Calculated properties

ωB97X-D3(BJ) predicts that the transition state of the gas-phase protolysis RhCl3 + HCOOH → Rh(HCOO)Cl2 + HCl (singlet path) has an absolute frequency of the imaginary mode of 163 cm^-1 and a sum of Hirshfeld atomic charges Σq over the fragment from reactant 1 of 0.05 e.
PBEsol on r2SCAN geometries gives a single interstitial Pt atom in a-Ti37Al27C36 (geometry-optimized from the largest cavities, site average) (remark: the same calculation in r2SCAN missed its lab check; a learned potential made the glass; single hops understate the barrier to diffusion) a min E_m (single hop) of 0.79 eV and an E_sol at the TS of the minimum-barrier hop (vs. bulk Pt) of -0.77 eV.
LAK on r2SCAN geometries predicts that a Ga atom (bonded to 4 O at 1.83 to 1.86 Å) in InGaZnO4 (amorphous) (undefected host, quenched structure no. 4) (remark: such values missed their lab check; a learned potential made the glass) has a C_Q (e²qQ/h) of ⁷¹Ga of 19.9 MHz.
RPBE//rev-vdW-DF2 predicts that the elementary step CH3CH2CHC* + * → CH3CHCHC* + H* on NbSi2(10-12) with Si termination has an activation energy from the adsorbed reactant of 1.19 eV.
PBE0-D3(BJ)/SMD//B3LYP-D4 gives the aqueous cleavage of the Si-O bond of Si(OH)3-OAs(OH)2 (a cluster model of arsenic-doped oxide) by water (extra explicit H2O: 3, medium: pure water, mechanism: associative) (remark: this method missed its lab check; in ωB97M-V/SMD it lies below a neighboring minimum, so is no barrier from that side) a TS2 free energy referenced to the free reactants (H-transfer step, T = 25 °C) of 67.4 kJ/mol.
r2SCAN+rVV10 gives the reaction H2 → H* + H* (dissociative adsorption) on bare Mo(110) surface (surface cell area 1.12 nm²) a difference in zero-point energy between the transition state and the adsorbed state of -0.08 eV, a zero-point vibrational contribution to the energy of the activated complex, relative to the separated reactants of 0.00 eV, a ZPE shift of the initial-state adsorption energy (before reaction) of 0.08 eV and a ΔZPE of reaction (separated reactants → product) of 0.07 eV.
DD-PBE0 on HSE06 geometries predicts that Mn_Si in silicon-I (charge 0, spin 3/2, about C3v symmetry, nucleus: Si with 4 Si at 2.36 to 2.37 Å, 5.94 Å from the atom with the most spin, mean of 6 alike) (remark: may be spin-contaminated; the isotropic part lacks core polarization) has a ²⁹Si isotropic hyperfine coupling constant of 2.03 MHz and a b(²⁹Si) (A∥ = a + 2b) of 0.81 MHz.
GGA-PBEsol gives vacancy-mediated Al diffusion on the In sublattice in cubic indium phosphide [F-43m, cubic] (path: the lowest for long-range travel, charge -3) (remark: the same calculation in r2SCAN missed its lab check) a migration volume (positive if pressure raises the barrier) of -2.0 Å^3, a biaxial strain sensitivity of the activation energy for migration, (001) plane, tension positive, signed minimum over orientations of -41 meV/%, a dE_m/dε for in-plane biaxial strain, (001) plane (ε > 0 in tension, max. over orientations) of 104 meV/%, a min. dE_m/dε over orientations (uniaxial stress ∥ [110], tensile ε > 0) of -21 meV/% and a highest change in migration barrier per unit tensile strain over all orientations, uniaxial stress along [110] of 61 meV/%.
r2SCAN+rVV10 predicts that initially bare β-Si3N4(10-10) after 6.0 substitutions per nm², each of 3 O for 2 N (surface unit cell of 1.32 nm²) (remark: the slab may be too thin) has a Q_Bader (mean, before modification) of surface Si that ends up bonded to 1 added O of 3.20 e, a post-modification mean Bader charge of surface Si bound to 1 added O of 3.25 e, an avg. Si-N back bond length, surface before modification, intact bonds, surface Si with 1 added O of 1.747 Å and a mean Si–N back-bond length after modification, intact back bonds of surface Si bonded to 1 added O of 1.733 Å.
DD-r2SCAN predicts that F_O–V_Si in low quartz (silica) (lowest-energy structure taken separately for each charge) (remark: not checked against measurements) has an acceptor level (0/−1) above E_v of 5.59 eV.
r²SCAN gives Ni_i in magnesium oxide [Fm-3m, cubic] (remark: a lower state may be missing) a number of unpaired electrons in the +3 charge state of 3, a number of unpaired electrons in the +2 charge state of 2, a number of unpaired electrons in the +1 charge state of 1, a number of unpaired electrons in the 0 charge state of 0.0, a local magnetic moment on the Ni atom in charge state +3, within its PAW sphere of 1.66 μ_B and a local magnetic moment on the Ni atom in charge state +2, within its PAW sphere of 1.42 μ_B.
rev-vdW-DF2//r2SCAN+rVV10 gives N2 adsorbed on a free monolayer of MoS2 (coverage 0.72 per nm², intact) (remark: not checked against measurements) an E_ads (negative for stable adsorption) of -0.09 eV.
harmonic transition-state theory on r2SCAN+rVV10//rev-vdW-DF2 gives the decomposition of surface-bound BHCl2 to surface-bound BCl2 and hydrogen adatom on Ni(111) (remark: the same calculation in rev-vdW-DF2 missed its lab check on barriers) a log10 of the forward rate coefficient in s⁻¹ at 200 °C of 11.2, a log10 of the forward rate coefficient in s⁻¹ at 300 °C of 11.7, a log10 of the forward rate coefficient in s⁻¹ at 400 °C of 12.0, a log10 of the site-normalized backward rate constant in s⁻¹ at unit coverages, 300 °C of 10.8 and a log10 of the reactive sticking coefficient at 300 °C of 0.0.
r²SCAN gives 4H-SiC [P63mc] (4H polytype) a highest phonon frequency ν_max of 29.2 THz, a directionally averaged slow transverse sound velocity of 7.40 km/s, a direction-averaged v_FT of 7.89 km/s and a direction-averaged v_LA of 12.6 km/s.
LC-ωPBE-D3(BJ)/SMD//B3LYP-D4 gives HF-mediated Si–N bond scission in the SiCN model cluster Si(CH3)(OH)2-NHSiH3 in water (associative pathway, 3 additional explicit waters, etchant concentration 1 mol/L) (remark: this method missed its lab check; the change with temperature is unreliable; ωB97M-V's Si-N barriers are far below those from measured etch rates) a log10(k_Eyring/s⁻¹) per bond at 80 °C with 1 mol/L etchant of 3.9.
ωB97M-V/SMD//B3LYP-D4 predicts that the breaking of the Si-O bond of Si(OH)2-O by H3PO4 under aqueous conditions in strained SiO2 modeled as the cyclic cluster Si(OH)2O(SiH2O)2 (associative pathway, 3 additional explicit waters, etchant concentration 1 mol/L) (remark: this method missed its lab check) has a Gibbs free energy of activation ΔG‡ at 25 °C for the greatest climb from the reactants or any previously reached minimum of 79.8 kJ/mol, a log10(k_Eyring/s⁻¹) per bond at 25 °C with 1 mol/L etchant of -1.2 and a log k_2 (Eyring, per bond, k_2 in M⁻¹ s⁻¹, 25 °C, infinite dilution) of -1.2.
LDA predicts that Hf0.5Zr0.5O2 (Pca2₁) doped with Ti at 6.25% of the cation sublattice (coherent with the (001) plane of the polar phase at -3% biaxial strain, in its own most stable orientation, one SQS supercell (Hf15Zr15Ti2O64)) (remark: not checked against measurements) has a shortest pseudocubic lattice parameter of 4.827 Å, a b_pc (a_pc ≤ b_pc ≤ c_pc) of 5.030 Å and a maximum pseudocubic lattice parameter of 5.239 Å.
ωB97M-V//ωB97X-D3(BJ) predicts that gaseous GeMe2Cl2 (name: dichlorodimethylgermane) (remark: not checked against measurements) has a first vertical ionization energy of 10.68 eV, an AIE of 10.09 eV, an adiabatic EA of 0.65 eV and an E(neutral) − E(anion) at the anion's equilibrium geometry of 2.69 eV.
rev-vdW-DF2 predicts that H2O on Al-terminated γ-TiAl(110) has a ΔE_ZPE upon adsorption of 0.07 eV, a Bader net charge Q_ads of -0.12 e, an adsorption-induced work function change at a coverage of one adsorbate per 1.37 nm² of -0.29 eV and a wavenumber of the stiffest harmonic adsorbate mode of 3538 cm^-1.
DD-r2SCAN predicts that Ir_Al in α-alumina (lowest-energy structure taken separately for each charge) (remark: the supercell may bias an open shell's anisotropy; not checked against measurements) has a strain derivative of the defect formation energy, dE_f/dε, for biaxial tension in the (001) plane, q = +1, E_F at the VBM of -97 meV/% and a ∂E_form/∂ε for [100] uniaxial loading with free lateral relaxation, tensile strain positive, charge +1, Fermi energy at the VBM of -34 meV/%.
r2SCAN+rVV10//rev-vdW-DF2 predicts that OCHNCO on Cu(111) (remark: the same calculation in rev-vdW-DF2 missed its lab check) has an adsorption energy (negative values indicate binding) of -1.29 eV and a formation energy (gas-phase reference states: H2O, CH4, NH3, H2) of 4.55 eV.
HSE gives P_Te in free-standing monolayer 2H-MoTe2 (remark: such sites, shapes and spins missed their lab check) a N_↑ − N_↓ (q = +1) of 0.0 μ_B, a P–Mo bond length to the nearest neighbor (q = +1) of 2.34 Å, an atomic charge of P by Bader partitioning, total charge +1 of -0.48 e, a N_↑ − N_↓ (q = 0) of 1 μ_B, a P–Mo bond length to the nearest neighbor (q = 0) of 2.37 Å and an atomic charge of P by Bader partitioning, total charge 0 of -0.55 e.
HSE06 (relaxed in HSE06) gives an O vacancy holding one H in amorphous In-Ga oxide (In:Ga = 3:1) (remark: a learned potential made the glass; not checked against measurements; in r2SCAN it would probably ionise first at some sites) a standard deviation among sites of the lowest single-hop barrier for hydrogen hopping from a metal to a hydroxyl, charge state +1 of 0.36 eV and a σ of the lowest single-hop E_m over sites (H transfer from metal to metal, charge +1) of 0.54 eV.
optB88-vdW//rev-vdW-DF2 gives the reaction cyclo[C(CH2CH3)CH2CH2CHCH]* → EtCpH* + H* on Ni/Si-terminated NiSi(111) (EtCpH: 1-ethylcyclopentadiene) (remark: the same calculation in rev-vdW-DF2 missed its lab check) an activation energy from the adsorbed reactant of 1.37 eV.
r²SCAN gives Si_Zn in wurtzite zinc oxide [P6_3mc, hexagonal] (charge +2, C3v symmetry, local vibrational mode: the highest of 3, 2-fold degenerate) a kinetic energy distribution (KED) fraction for the Si atom in the defect of 0.45, a highest single-atom kinetic energy fraction of the mode among 3 O neighbors at 1.66 Å from the defect Si atom of 0.17, a fraction of the mode's kinetic energy on an O atom 1.66 Å from the defect's Si (2nd largest fraction among 3 such atoms) of 0.17 and a fraction of the mode's kinetic energy on an O atom 1.66 Å from the defect's Si (3rd largest fraction among 3 such atoms) of 0.17.
harmonic transition-state theory on RPBE//rev-vdW-DF2 predicts that the reaction SiClI3* → SiI3* + Cl* on Si-terminated tetragonal WSi2(112) has a log10 of the site-normalized backward rate constant in s⁻¹ at unit coverages, 300 °C of -2.8 and a log10 of the reactive sticking coefficient at 300 °C of -8.9.
rev-vdW-DF2 predicts that I adlayer on the mixed Al/Ir-terminated IrAl(110) surface (1.02 nm² surface supercell) has a work function at an adsorbate density of 6.8 nm⁻² of 4.98 eV, a mean Bader charge per adsorbate at 6.8 per nm² of -0.33 e, a work function at an adsorbate density of 7.8 nm⁻² of 4.95 eV, a mean Bader charge per adsorbate at 7.8 per nm² of -0.34 e, a work function at an adsorbate density of 8.8 nm⁻² of 5.10 eV and a mean Bader charge per adsorbate at 8.8 per nm² of -0.28 e.
r2SCAN+rVV10 gives a shorted capacitor of wurtzite AlN (0001) between Co(0001) electrodes (8 cation planes thick, hcp Co strained to fit the film, abrupt single-domain model, planes counted from the interface that the polarization points away from) (remark: not checked against measurements; an electrode reconstructed) a g(E_F) for cation layer 7 of 0.0038 per eV per cation and a g(E_F) for cation layer 8 of 0.017 per eV per cation.
rev-vdW-DF2 gives ML Bi2Se3 atop polar ML α-In2Se3 (1×1 Bi2Se3 overlayer on the sixfold side of a 1×1 polar layer strained to match it, polarization directed away from the overlayer) (remark: not checked against measurements) a binding energy between the layers of 19.51 meV/Å² and an interlayer separation measured between the facing planes of atoms of 2.690 Å.
r²SCAN gives the Al-terminated θ-CuAl2(110) / 3.3 C atoms per nm² / Al2-terminated θ-CuAl2(110) junction (listed from the bottom up, close-packed rows parallel) (remark: an idealized interface) a mean Bader net charge q of the C atoms in the interfacial layer of -3.03 e, a minimum C-Al distance of 1.96 Å and a minimum C-Cu distance of 2.91 Å.
HSE gives a single silicon vacancy near the boundary between SiO2 and (001) Si0.75Ge0.25 epitaxially strained to Si (2.0 Å into the Si0.75Ge0.25 from interface 2, site bonded to 4 Si) (remark: one site in one model; one charge is only metastable; the defect moves or rebonds away from this site; includes a wider rearrangement of the stack; not converged with the cell's size; this method missed its lab check; includes rebonding) a position of the vertical -1 → 0 level above the top of the valence band of Si0.75Ge0.25 of 0.13 eV, an energy gained by relaxing the defect in charge state 0 from the geometry of charge state -1 of 1.15 eV and a total mass-weighted displacement, 0/-1 of 5.5 amu^½ Å.
r2SCAN + spin-orbit coupling + Boltzmann transport with a constant mean free path gives ZrAs [Fm-3m] (r2SCAN structure) (remark: the same calculation in r2SCAN missed its lab check; the lattice has imaginary phonons at 295 K in one or more functionals) an ordinary Hall coefficient R_0 in the weak-field limit at 295 K (negative for electron-like carriers) of -1.96 ×10⁻¹⁰ m³/C.